DFT results

Cu2Si2O5 (P21/c)
functional: r²SCAN+U+rVV10
mean surface energy of the equilibrium shape: 0.55 J/m²
share of the equilibrium shape on its main form of face: 70 %
flatness of the equilibrium shape: 4.64
elongation of the equilibrium shape: 1.16
sphericity of the equilibrium shape: 0.61
formation energy of a 5 nm particle: -2.067 eV per atom

KRu<sub>2</sub>S<sub>2</sub> (No. 139), face: (0 0 1)
functional: r2SCAN
mean surface energy of the equilibrium shape: 0.64 J/m²
share of the equilibrium shape on its main form of face: 39 %
flatness of the equilibrium shape: 2
elongation of the equilibrium shape: 1
sphericity of the equilibrium shape: 0.87
formation energy of a 5 nm particle: -0.574 eV per atom

SSb (No. 15)
functional: r²SCAN+rVV10
mean surface energy of the equilibrium shape: 0.19 J/m²
share of the equilibrium shape on its main form of face: 41 %
flatness of the equilibrium shape: 1.11
elongation of the equilibrium shape: 1.15
sphericity of the equilibrium shape: 0.93
formation energy of a 5 nm particle: -0.194 eV per atom

DySbTe (No. 129), face: (0 0 1)
functional: r2SCAN
mean surface energy of the equilibrium shape: 0.48 J/m²
share of the equilibrium shape on its main form of face: 51 %
flatness of the equilibrium shape: 1.51
elongation of the equilibrium shape: 1
sphericity of the equilibrium shape: 0.88
formation energy of a 5 nm particle: -1.174 eV per atom

Gd<sub>2</sub>O<sub>3</sub> (No. 166)
functional: r2SCAN
mean surface energy of the equilibrium shape: 0.62 J/m²
share of the equilibrium shape on its main form of face: 54 %
flatness of the equilibrium shape: 2.61
elongation of the equilibrium shape: 1
sphericity of the equilibrium shape: 0.74
formation energy of a 5 nm particle: -3.526 eV per atom

As<sub>2</sub>Sc<sub>3</sub> (No. 62)
functional: r2SCAN
mean surface energy of the equilibrium shape: 1.18 J/m²
share of the equilibrium shape on its main form of face: 22 %
flatness of the equilibrium shape: 1.06
elongation of the equilibrium shape: 1.11
sphericity of the equilibrium shape: 0.93
formation energy of a 5 nm particle: -1.131 eV per atom

Ag<sub>2</sub>BaSiTe<sub>4</sub> (No. 121), face: (0 0 1)
functional: r²SCAN+rVV10
mean surface energy of the equilibrium shape: 0.39 J/m²
share of the equilibrium shape on its main form of face: 37 %
flatness of the equilibrium shape: 1
elongation of the equilibrium shape: 1.08
sphericity of the equilibrium shape: 0.91
formation energy of a 5 nm particle: -0.507 eV per atom

Sc<sub>5</sub>Te<sub>7</sub> (No. 11)
functional: r²SCAN+rVV10
mean surface energy of the equilibrium shape: 0.42 J/m²
share of the equilibrium shape on its main form of face: 44 %
flatness of the equilibrium shape: 2.01
elongation of the equilibrium shape: 1.03
sphericity of the equilibrium shape: 0.79
formation energy of a 5 nm particle: -1.293 eV per atom

Bi<sub>2</sub>Cs<sub>2</sub>O<sub>12</sub>Ta<sub>2</sub>W (No. 12)
functional: r²SCAN+rVV10
mean surface energy of the equilibrium shape: 0.49 J/m²
share of the equilibrium shape on its main form of face: 56 %
flatness of the equilibrium shape: 2.52
elongation of the equilibrium shape: 1.19
sphericity of the equilibrium shape: 0.75
formation energy of a 5 nm particle: -2.294 eV per atom

Cs2TeSe3 (P21/c)
functional: r²SCAN+rVV10
mean surface energy of the equilibrium shape: 0.23 J/m²
share of the equilibrium shape on its main form of face: 19 %
flatness of the equilibrium shape: 1.08
elongation of the equilibrium shape: 1.15
sphericity of the equilibrium shape: 0.95
formation energy of a 5 nm particle: -0.805 eV per atom

MgHg2ZnS4 (I-42m), face: (0 0 1)
functional: r²SCAN+rVV10
mean surface energy of the equilibrium shape: 0.50 J/m²
share of the equilibrium shape on its main form of face: 47 %
flatness of the equilibrium shape: 1.34
elongation of the equilibrium shape: 1
sphericity of the equilibrium shape: 0.90
formation energy of a 5 nm particle: -0.644 eV per atom

N<sub>3</sub>Y<sub>2</sub>Zr<sub>2</sub> (No. 166)
functional: r2SCAN
mean surface energy of the equilibrium shape: 1.16 J/m²
share of the equilibrium shape on its main form of face: 51 %
flatness of the equilibrium shape: 1.17
elongation of the equilibrium shape: 1
sphericity of the equilibrium shape: 0.87
formation energy of a 5 nm particle: -1.464 eV per atom

GaKSiTe<sub>4</sub> (No. 125)
functional: r²SCAN+rVV10
mean surface energy of the equilibrium shape: 0.26 J/m²
share of the equilibrium shape on its main form of face: 44 %
flatness of the equilibrium shape: 1
elongation of the equilibrium shape: 2.26
sphericity of the equilibrium shape: 0.85
formation energy of a 5 nm particle: -0.441 eV per atom

Cs2Cu2SnS4 (Fddd)
functional: r²SCAN+rVV10
mean surface energy of the equilibrium shape: 0.29 J/m²
share of the equilibrium shape on its main form of face: 43 %
flatness of the equilibrium shape: 1.02
elongation of the equilibrium shape: 2.48
sphericity of the equilibrium shape: 0.84
formation energy of a 5 nm particle: -0.776 eV per atom

C<sub>2</sub>ScTa (No. 227)
functional: r2SCAN
mean surface energy of the equilibrium shape: 1.62 J/m²
flatness of the equilibrium shape: 1
elongation of the equilibrium shape: 1
formation energy of a 5 nm particle: -0.652 eV per atom

Te<sub>5</sub>Y<sub>4</sub> (No. 87), face: (0 0 1)
functional: r2SCAN
mean surface energy of the equilibrium shape: 0.41 J/m²
share of the equilibrium shape on its main form of face: 62 %
flatness of the equilibrium shape: 1.2
elongation of the equilibrium shape: 1
sphericity of the equilibrium shape: 0.80
formation energy of a 5 nm particle: -1.529 eV per atom

Hf<sub>4</sub>Sb<sub>4</sub>Si<sub>8</sub>Te<sub>4</sub>TlZr<sub>4</sub> (No. 65)
functional: r²SCAN+rVV10
mean surface energy of the equilibrium shape: 0.60 J/m²
share of the equilibrium shape on its main form of face: 67 %
flatness of the equilibrium shape: 4.41
elongation of the equilibrium shape: 1.03
sphericity of the equilibrium shape: 0.65
formation energy of a 5 nm particle: -0.550 eV per atom

NaY7Si8 (Pmmn)
functional: r2SCAN
mean surface energy of the equilibrium shape: 0.55 J/m²
share of the equilibrium shape on its main form of face: 67 %
flatness of the equilibrium shape: 3.62
elongation of the equilibrium shape: 1.28
sphericity of the equilibrium shape: 0.66
formation energy of a 5 nm particle: -0.655 eV per atom

As<sub>12</sub>Sn<sub>10</sub>Sr<sub>7</sub> (No. 10)
functional: r²SCAN+rVV10
mean surface energy of the equilibrium shape: 0.48 J/m²
share of the equilibrium shape on its main form of face: 35 %
flatness of the equilibrium shape: 1.5
elongation of the equilibrium shape: 1.07
sphericity of the equilibrium shape: 0.84
formation energy of a 5 nm particle: -0.631 eV per atom

Bi2Zr6O15 (P-1)
functional: PBEsol
mean surface energy of the equilibrium shape: 0.46 J/m²
share of the equilibrium shape on its main form of face: 69 %
flatness of the equilibrium shape: 4.24
elongation of the equilibrium shape: 1.12
sphericity of the equilibrium shape: 0.62
formation energy of a 5 nm particle: -2.932 eV per atom

MgSeO4·3H2O (P213)
functional: r2SCAN
remark: with most of the surface rearranged
mean surface energy of the equilibrium shape: 0.29 J/m²
share of the equilibrium shape on its main form of face: 92 %
flatness of the equilibrium shape: 1
elongation of the equilibrium shape: 1
sphericity of the equilibrium shape: 0.92
formation energy of a 5 nm particle: -1.235 eV per atom

Al<sub>2</sub>Bi<sub>3</sub>CsTi<sub>9</sub> (No. 164)
functional: r²SCAN+rVV10
mean surface energy of the equilibrium shape: 0.42 J/m²
share of the equilibrium shape on its main form of face: 81 %
elongation of the equilibrium shape: 1

BaGeIr<sub>2</sub>Si (No. 129), face: (0 0 1)
functional: r2SCAN
mean surface energy of the equilibrium shape: 1.17 J/m²
share of the equilibrium shape on its main form of face: 26 %
flatness of the equilibrium shape: 1.63
elongation of the equilibrium shape: 1
sphericity of the equilibrium shape: 0.92
formation energy of a 5 nm particle: -0.597 eV per atom

AlO<sub>4</sub>Ta (No. 12)
functional: r2SCAN
mean surface energy of the equilibrium shape: 1.01 J/m²
share of the equilibrium shape on its main form of face: 33 %
flatness of the equilibrium shape: 1.09
elongation of the equilibrium shape: 1.04
sphericity of the equilibrium shape: 0.85
formation energy of a 5 nm particle: -3.097 eV per atom